Q: What does r2SCAN give for CsCaP3O9 (space group Pnma, no. 62)?
A: The stiffness coefficient c44 is 21.8 GPa, the stiffness coefficient c55 is 31.8 GPa and the stiffness coefficient c66 is 25.1 GPa.

Q: What does r2SCAN+U+rVV10 give for RbHg2TiBr8 (space group P-1)?
A: The formation energy from the elements is -1.1 eV atom⁻¹.

Task: estimate the r2SCAN result for U2In3Sn3 (space group Pmmm, no. 47).
Answer: U 6d partial density of states at the Fermi level per eV per U atom 0.39, U 5f partial density of states at the Fermi level per eV per U atom 0.86, In 5s partial density of states at the Fermi level per eV per In atom 0.090, In 5p partial density of states at the Fermi level per eV per In atom 0.23, Sn 5s partial density of states at the Fermi level per eV per Sn atom 0.058 and Sn 5p partial density of states at the Fermi level per eV per Sn atom 0.26

Q: What does r2SCAN+rVV10 give for Nb2OTe4Cl10 (space group P-1, no. 2)?
A: The volume per atom is 27 Å^3/atom.

Q: What does r2SCAN+rVV10 give for Na3Bi2Cl9 (space group P321)?
A: The Bader volume averaged over Na sites is 10.8 Å^3, the Bader volume averaged over Bi sites is 20.3 Å^3 and the Bader volume averaged over Cl sites is 37.0 Å^3.

Task: estimate the r2SCAN+rVV10 result for PdSe2O5 (space group C2/c).
Answer: Bader volume averaged over Pd sites 17.4 Å^3, Bader volume averaged over Se sites 14.2 Å^3 and Bader volume averaged over O sites 13.7 Å^3

Q: What does r2SCAN+rVV10 give for Sr2MnAu3Sb4 (space group P-4m2, no. 115)?
A: The closest Au–Sb contact distance is 2.65 Å, the closest Mn–Sb contact distance is 2.79 Å and the closest Sr–Au contact distance is 3.55 Å.

Q: What does r2SCAN give for Sr2BiZnO5 (space group Cmc21, no. 36)?
A: The volume per atom is 14 Å^3/atom.

Task: estimate the r2SCAN+U result for Zn2MnWO6 (space group P21/c, no. 14).
Answer: effective mass m_n* for electrons 7° away from the a axis 1.4 m_0, m_e* at 7° from the ab-plane normal 2.3 m_0 and m_e*[010] 2.7 m_0

Task: estimate the r2SCAN result for VAlB4 (space group P6/mmm, no. 191).
Answer: unscreened intraband plasma energy 4.21 eV, percentage of solar radiation absorbed by an opaque slab 44 %, visible light transmittance of a 10 nm film 21 % and average interband contribution to Im(ε) in the 800–2500 nm range 32

Task: estimate the r2SCAN result for Sc3Ni3In (space group Cmcm, no. 63).
Answer: Ni–Ni nearest-neighbor distance 2.30 Å, closest Sc–Ni contact distance 2.55 Å and closest Ni–In contact distance 2.61 Å

Q: What does r2SCAN give for Ba3Cu3Ga8 (space group Immm)?
A: The average Ba Bader charge is 1.16 e, the average Cu Bader charge is -0.32 e and the average Ga Bader charge is -0.31 e.

Q: What does r2SCAN+rVV10 give for CdI3 (space group C2)?
A: The ratio of bulk modulus to shear modulus is 2.02, the longitudinal sound velocity is 1.84 km s⁻¹, the shear-wave speed c_s is 1.00 km s⁻¹, the average elastic wave velocity v_m is 1.12 km s⁻¹, the θ_Debye is 97 K and the minimal lattice thermal conductivity (k_min) is 0.18 W/m·K.

Q: What does r2SCAN give for Y3Cu2 (space group Cmmm, no. 65)?
A: The absorption cross section per particle volume (C_abs/V) for a small sphere immersed in water, 400 to 700 nm is 25 μm²/μm³ and the absorption cross section per particle volume (C_abs/V) for a small sphere immersed in water, 700 to 1350 nm is 6.9 μm²/μm³.

Task: estimate the r2SCAN result for La2Pt3Au4 (space group Fmmm, no. 69).
Answer: plasma frequency ω_p 3.04 eV, √⟨v_F²⟩ 4.17 ×10⁵ m/s, product of resistivity and mean free path 24.0 ×10⁻¹⁶ Ω m², plasma frequency along the direction where it is lowest 2.96 eV, ħω_p (max) 3.12 eV and electrical resistivity times electron mean free path (ρ·λ) for transport along the best axis 22.7 ×10⁻¹⁶ Ω m²

Task: estimate the r2SCAN result for KNaPtP2 (space group Cmcm).
Answer: energy separation ΔE to the next valence band 0.98 eV

Q: What does r2SCAN give for CaY5Ag4 (space group P4/mmm, no. 123)?
A: The colour parameter L* is 75, the redness (a*) is 4, the CIELAB b* (+ yellow, − blue) is 12 and the C* (CIELAB color) is 13.

Task: estimate the r2SCAN result for Sr2AgSn3 (space group Fmmm, no. 69).
Answer: closest Ag–Sn contact distance 2.68 Å and closest Sr–Sn contact distance 3.61 Å

Task: estimate the r2SCAN shifted to the HSE06 gap result for LiTlSnF4 (space group P21/m, no. 11).
Answer: static index of refraction (electronic only) 1.84, high-frequency dielectric constant 3.37, n at 589 nm 1.90, long-wavelength Δn 0.120, Δn(589 nm) 0.177 and Abbe number 16

Q: What does r2SCAN give for ScMn2Pd9 (space group P4/mmm, no. 123)?
A: The formation energy from the elements is -0.5 eV atom⁻¹.

Task: estimate the r2SCAN result for Ba2Au3InGe4 (space group P-4m2, no. 115).
Answer: average Ba Bader charge 1.30 e, average Au Bader charge -0.86 e, average In Bader charge 0.33 e and average Ge Bader charge -0.09 e

Task: estimate the r2SCAN result for YRuGa4 (space group P21/m, no. 11).
Answer: number of electrons in occupied 4d states per Y atom 2.2, band center ε_4d − E_F of occupied Y states -2.59 eV, number of electrons in occupied 4d states per Ru atom 7.5, band center ε_4d − E_F of occupied Ru states -2.25 eV, number of electrons in occupied 4s states per Ga atom 1.1 and band center ε_4s − E_F of occupied Ga states -6.48 eV

Q: What does r2SCAN give for Mg2Co3P (space group R-3m, no. 166)?
A: The spectral width of the hyperbolic regime is 0.00 eV and the average interband contribution to Im(ε) in the 800–2500 nm range is 38.

Q: What does r2SCAN+rVV10 give for Cs2CoFeSe4 (space group Fddd, no. 70)?
A: The number of electrons in occupied 4p states per Se atom is 4.9 and the normalized first moment of the occupied Se 4p projected density of states about the VBM is -2.55 eV.